C<sub>18</sub>H<sub>10</sub>N<sub>4</sub> [C2/c, monoclinic]
functional: r2SCAN+rVV10
mean Bader charge on carbon atoms: 0.23 e
mean Bader charge on hydrogen atoms: 0.09 e
mean Bader charge on nitrogen atoms: -1.27 e

Ti<sub>3</sub>Zn<sub>2</sub>Ga<sub>4</sub> [C2/m, monoclinic]
functional: DFT-r2SCAN
mean Bader charge on titanium atoms: 1.17 e
mean Bader charge on zinc atoms: -0.45 e
mean Bader charge on gallium atoms: -0.65 e

Ga<sub>2</sub>TeSe<sub>4</sub> [I4/m, tetragonal]
functional: r2SCAN+rVV10
mean Bader charge on gallium atoms: 1.06 e
mean Bader charge on tellurium atoms: 0.46 e
mean Bader charge on selenium atoms: -0.65 e

MnPd6Cu5 [Cmmm]
functional: DFT-r2SCAN
mean Bader charge on manganese atoms: 0.94 e
mean Bader charge on palladium atoms: -0.35 e
mean Bader charge on copper atoms: 0.23 e

Ca<sub>3</sub>Ga<sub>2</sub>GeSi [Imm2, orthorhombic]
functional: DFT-r2SCAN
mean Bader charge on calcium atoms: 1.37 e
mean Bader charge on gallium atoms: -0.60 e
mean Bader charge on germanium atoms: -1.48 e
mean Bader charge on silicon atoms: -1.42 e

FeNi<sub>4</sub>Ir [Cmmm, orthorhombic]
functional: DFT-r2SCAN
mean Bader charge on iron atoms: 0.70 e
mean Bader charge on nickel atoms: 0.01 e
mean Bader charge on iridium atoms: -0.75 e

C<sub>16</sub>H<sub>38</sub>Br<sub>2</sub>N<sub>2</sub>O<sub>2</sub> [P-1, triclinic]
functional: r2SCAN+rVV10
mean Bader charge on carbon atoms: 0.12 e
mean Bader charge on hydrogen atoms: 0.11 e
mean Bader charge on oxygen atoms: -1.23 e
mean Bader charge on nitrogen atoms: -1.02 e
mean Bader charge on bromine atoms: -0.74 e

W<sub>2</sub>MnRh<sub>9</sub> [P4/mmm, tetragonal]
functional: DFT-r2SCAN
mean Bader charge on tungsten atoms: 1.15 e
mean Bader charge on manganese atoms: 0.89 e
mean Bader charge on rhodium atoms: -0.35 e

Sr<sub>2</sub>Mg<sub>2</sub>In<sub>3</sub> [Cmcm, orthorhombic]
functional: DFT-r2SCAN
mean Bader charge on strontium atoms: 1.34 e
mean Bader charge on magnesium atoms: 1.26 e
mean Bader charge on indium atoms: -1.73 e

Zr6C5O [C2/m]
functional: DFT-r2SCAN
mean Bader charge on zirconium atoms: 2.00 e
mean Bader charge on carbon atoms: -2.10 e
mean Bader charge on oxygen atoms: -1.48 e

Sr(SCN)<sub>2</sub> [C2/c, monoclinic]
functional: DFT-r2SCAN
mean Bader charge on strontium atoms: 1.65 e
mean Bader charge on carbon atoms: 0.54 e
mean Bader charge on nitrogen atoms: -1.49 e
mean Bader charge on sulfur atoms: 0.12 e

La<sub>2</sub>Ni<sub>3</sub>PdSn<sub>4</sub> [P-4m2, tetragonal]
functional: DFT-r2SCAN
mean Bader charge on lanthanum atoms: 1.54 e
mean Bader charge on nickel atoms: -0.60 e
mean Bader charge on palladium atoms: -0.86 e
mean Bader charge on tin atoms: -0.11 e

MgTi<sub>2</sub>VO<sub>6</sub> [R3, rhombohedral]
functional: r2SCAN+U
mean Bader charge on magnesium atoms: 1.76 e
mean Bader charge on titanium atoms: 2.33 e
mean Bader charge on vanadium atoms: 1.66 e
mean Bader charge on oxygen atoms: -1.35 e

MgCO<sub>3</sub> [P321, trigonal]
functional: DFT-r2SCAN
mean Bader charge on magnesium atoms: 1.78 e
mean Bader charge on carbon atoms: 2.39 e
mean Bader charge on oxygen atoms: -1.39 e

Sn<sub>6</sub>AsSe<sub>3</sub>S<sub>2</sub> [C2/m, monoclinic]
functional: r2SCAN+rVV10
mean Bader charge on tin atoms: 0.93 e
mean Bader charge on arsenic atoms: -0.89 e
mean Bader charge on selenium atoms: -0.88 e
mean Bader charge on sulfur atoms: -1.03 e

Ag<sub>2</sub>BrClF [C2/m, monoclinic]
functional: r2SCAN+rVV10
mean Bader charge on silver atoms: 0.79 e
mean Bader charge on bromine atoms: -0.39 e
mean Bader charge on chlorine atoms: -0.48 e
mean Bader charge on fluorine atoms: -0.72 e

ZrInSb [P4/nmm]
functional: r2SCAN+rVV10
mean Bader charge on zirconium atoms: 1.18 e
mean Bader charge on indium atoms: 0.08 e
mean Bader charge on antimony atoms: -1.26 e

ordered NaAlSe<sub>1.5</sub>S<sub>0.5</sub> [C2, monoclinic]
functional: r2SCAN+rVV10
mean Bader charge on sodium atoms: 0.86 e
mean Bader charge on aluminum atoms: 2.27 e
mean Bader charge on selenium atoms: -1.55 e
mean Bader charge on sulfur atoms: -1.61 e

MgAs<sub>4</sub> [P2<sub>1</sub>/c, monoclinic]
functional: DFT-r2SCAN
mean Bader charge on magnesium atoms: 1.62 e
mean Bader charge on arsenic atoms: -0.41 e

LaY<sub>2</sub>SnC [P4/mmm, tetragonal]
functional: DFT-r2SCAN
mean Bader charge on lanthanum atoms: 1.34 e
mean Bader charge on yttrium atoms: 1.57 e
mean Bader charge on tin atoms: -2.19 e
mean Bader charge on carbon atoms: -2.28 e

BaSrAuO<sub>3</sub> [C2/m, monoclinic]
functional: DFT-r2SCAN
mean Bader charge on barium atoms: 1.52 e
mean Bader charge on strontium atoms: 1.59 e
mean Bader charge on gold atoms: 0.61 e
mean Bader charge on oxygen atoms: -1.24 e

K2Pd3PaS6 [Fmmm]
functional: DFT-r2SCAN
mean Bader charge on potassium atoms: 0.86 e
mean Bader charge on palladium atoms: 0.26 e
mean Bader charge on protactinium atoms: 2.26 e
mean Bader charge on sulfur atoms: -0.79 e

C<sub>14</sub>H<sub>14</sub>IN<sub>3</sub> [P-1, triclinic]
functional: r2SCAN+rVV10
mean Bader charge on carbon atoms: 0.24 e
mean Bader charge on hydrogen atoms: 0.09 e
mean Bader charge on nitrogen atoms: -1.30 e
mean Bader charge on iodine atoms: -0.73 e

TmCu2Ge2 [No. 139]
functional: DFT-r2SCAN
mean Bader charge on thulium atoms: 1.65 e
mean Bader charge on copper atoms: -0.15 e
mean Bader charge on germanium atoms: -0.68 e

C<sub>6</sub>H<sub>7</sub>ClO<sub>3</sub> [Pnma, orthorhombic]
functional: r2SCAN+rVV10
mean Bader charge on carbon atoms: 0.43 e
mean Bader charge on hydrogen atoms: 0.26 e
mean Bader charge on oxygen atoms: -1.20 e
mean Bader charge on chlorine atoms: -0.75 e

Gd<sub>10</sub>S<sub>19</sub> [P4<sub>2</sub>/n, tetragonal]
functional: DFT-r2SCAN
mean Bader charge on gadolinium atoms: 1.93 e
mean Bader charge on sulfur atoms: -1.01 e

Gd<sub>2</sub>ThP<sub>3</sub> [Immm, orthorhombic]
functional: DFT-r2SCAN
mean Bader charge on gadolinium atoms: 1.70 e
mean Bader charge on thorium atoms: 2.00 e
mean Bader charge on phosphorus atoms: -1.80 e

LiEuAsS<sub>3</sub> [P2<sub>1</sub>/c, monoclinic]
functional: DFT-r2SCAN
mean Bader charge on lithium atoms: 0.90 e
mean Bader charge on europium atoms: 1.54 e
mean Bader charge on arsenic atoms: 0.76 e
mean Bader charge on sulfur atoms: -1.07 e

Ca3Pd4In2 [C2/m]
functional: DFT-r2SCAN
mean Bader charge on calcium atoms: 1.39 e
mean Bader charge on palladium atoms: -1.05 e
mean Bader charge on indium atoms: 0.02 e

C<sub>9</sub>H<sub>17</sub>B<sub>10</sub>NO [P-1, triclinic]
functional: r2SCAN+rVV10
mean Bader charge on carbon atoms: -0.10 e
mean Bader charge on hydrogen atoms: -0.29 e
mean Bader charge on boron atoms: 0.84 e
mean Bader charge on oxygen atoms: -1.21 e
mean Bader charge on nitrogen atoms: -1.32 e

La<sub>2</sub>CdO<sub>2</sub>S<sub>2</sub> [P4<sub>2</sub>/nmc, tetragonal]
functional: DFT-r2SCAN
mean Bader charge on lanthanum atoms: 2.07 e
mean Bader charge on cadmium atoms: 0.86 e
mean Bader charge on oxygen atoms: -1.33 e
mean Bader charge on sulfur atoms: -1.16 e

Y<sub>2</sub>Rh [C2/m, monoclinic]
functional: DFT-r2SCAN
mean Bader charge on yttrium atoms: 1.19 e
mean Bader charge on rhodium atoms: -2.37 e